Simulation summary

When Sn3GeTe4 (space group Pm-3m) is calculated with PBEsol, the theoretical density is 6.537 g/cm^3, the average nearest-neighbor distance ⟨dNN⟩ is 3.101 Å, the lattice constant a is 6.202 Å, the mean Sn–neighbor distance (6 nearest neighbors) is 3.101 Å and the mean Ge–neighbor distance (6 nearest neighbors) is 3.101 Å.
When Al3N8Nb3 (space group P-6, hexagonal) is calculated with LDA, the theoretical density is 4.107 g/cm^3, the average nearest-neighbor distance ⟨dNN⟩ is 1.859 Å, the lattice constant a is 8.232 Å, the cell length c is 3.250 Å and the mean Al–neighbor distance (4 nearest neighbors) is 1.884 Å.
We ran LDA on PtAgIrAu3 (space group P4mm) and found that its theoretical density is 19.02 g/cm^3, its average nearest-neighbor distance ⟨dNN⟩ is 2.744 Å, its lattice constant a is 2.778 Å, its cell length c is 12.29 Å, its mean Ag–neighbor distance (12 nearest neighbors) is 2.823 Å and its mean Ir–neighbor distance (12 nearest neighbors) is 2.759 Å.
When GeN8Si3Zr2 (space group R3m, rhombohedral) is calculated with PBEsol, the theoretical density is 5.155 g/cm^3, the average nearest-neighbor distance ⟨dNN⟩ is 1.916 Å, the lattice constant a is 5.809 Å, the cell length c is 14.93 Å and the mean Zr–neighbor distance (4 nearest neighbors) is 2.083 Å.
We ran PBEsol on Bi3O4S2Sc (space group Amm2, orthorhombic) and found that its theoretical density is 8.023 g/cm^3, its average nearest-neighbor distance ⟨dNN⟩ is 2.341 Å, its lattice constant a is 5.314 Å, its b lattice parameter is 5.313 Å, its cell length c is 11.73 Å and its mean Bi–neighbor distance (4 nearest neighbors) is 2.295 Å.
We ran LDA on 3C-germanium carbide and found that its theoretical density is 5.997 g/cm^3, its average nearest-neighbor distance ⟨dNN⟩ is 1.967 Å, its mean C–neighbor distance (4 nearest neighbors) is 1.967 Å and its mean Ge–neighbor distance (4 nearest neighbors) is 1.967 Å.
When GeSeSnTe (space group Pm, monoclinic) is calculated with rev-vdW-DF2, the theoretical density is 5.916 g/cm^3, the average nearest-neighbor distance ⟨dNN⟩ is 2.741 Å, the lattice constant a is 4.626 Å, the b lattice parameter is 4.166 Å, the cell length c is 11.59 Å and the interaxial angle β in the conventional cell is 90.22 degrees.
We ran PBE on Al2Cu5Ni (space group Pn-3m, cubic) and found that its theoretical density is 7.254 g/cm^3, its average nearest-neighbor distance ⟨dNN⟩ is 2.520 Å, its lattice constant a is 5.819 Å, its mean Cu–neighbor distance (8 nearest neighbors) is 2.520 Å and its mean Ni–neighbor distance (8 nearest neighbors) is 2.520 Å.
When Sc2TaNbO8 (space group C2) is calculated with PBE, the theoretical density is 6.019 g/cm^3, the average nearest-neighbor distance ⟨dNN⟩ is 1.946 Å, the lattice constant a is 6.827 Å, the b lattice parameter is 10.73 Å, the cell length c is 4.972 Å and the interaxial angle β in the conventional cell is 131.9 degrees.
We ran PBE on Ge2N4OSSi2 (space group Cm, monoclinic) and found that its theoretical density is 3.748 g/cm^3, its average nearest-neighbor distance ⟨dNN⟩ is 1.784 Å, its lattice constant a is 5.625 Å, its b lattice parameter is 9.610 Å, its cell length c is 5.008 Å and its interaxial angle β in the conventional cell is 91.06 degrees.
When Cs2SnBr2ClI3 (space group Fmm2) is calculated with PBE, the theoretical density is 4.033 g/cm^3, the average nearest-neighbor distance ⟨dNN⟩ is 3.019 Å, the lattice constant a is 11.54 Å, the b lattice parameter is 11.71 Å, the cell length c is 11.71 Å and the ⟨dNN⟩ for Cl is 2.493 Å.
We ran PBEsol on Cd2F8MgZn (space group Immm, orthorhombic) and found that its theoretical density is 4.862 g/cm^3, its average nearest-neighbor distance ⟨dNN⟩ is 2.040 Å, its lattice constant a is 6.549 Å, its b lattice parameter is 6.962 Å, its cell length c is 6.990 Å and its mean Mg–neighbor distance (6 nearest neighbors) is 2.018 Å.
We ran PBE on Hf2SnSiO8 (space group I-4m2) and found that its theoretical density is 7.125 g/cm^3, its average nearest-neighbor distance ⟨dNN⟩ is 1.853 Å, its lattice constant a is 6.771 Å, its cell length c is 6.422 Å, its mean Si–neighbor distance (4 nearest neighbors) is 1.658 Å and its mean Sn–neighbor distance (4 nearest neighbors) is 1.931 Å.
We ran PBEsol on GaPt9Sn2 (space group P-3m1, trigonal) and found that its theoretical density is 18.27 g/cm^3, its average nearest-neighbor distance ⟨dNN⟩ is 2.777 Å, its lattice constant a is 5.616 Å, its cell length c is 6.866 Å, its mean Ga–neighbor distance (12 nearest neighbors) is 2.787 Å and its mean Sn–neighbor distance (12 nearest neighbors) is 2.817 Å.
We ran LDA on GaIn2O6Sc (space group R3, rhombohedral) and found that its theoretical density is 6.430 g/cm^3, its average nearest-neighbor distance ⟨dNN⟩ is 2.014 Å, its lattice constant a is 5.288 Å, its cell length c is 14.09 Å, its mean In–neighbor distance (6 nearest neighbors) is 2.175 Å and its mean Ga–neighbor distance (6 nearest neighbors) is 2.007 Å.
We ran PBE on ordered CdTe0.5S0.5 (space group P-4m2, tetragonal) and found that its theoretical density is 5.167 g/cm^3, its average nearest-neighbor distance ⟨dNN⟩ is 2.669 Å, its mean Te–neighbor distance (4 nearest neighbors) is 2.825 Å and its mean S–neighbor distance (4 nearest neighbors) is 2.617 Å.